## beta-trigermanium tetranitride, uniaxially strained by +3% along [0001]
SevenNet-l3i5+D3(BJ) (machine-learned potential) results
cell volume per atom: 12.7 A^3/atom

## YAl₃Ga₂N₆ (P3m1), under biaxial strain of -2.4% in the (0001) plane
PET-OMat-S (machine-learned potential) results
ΔE vs. the undeformed cell: 18.78 meV/atom
mean in-plane stress σ_∥ (positive = tensile): -13.04 GPa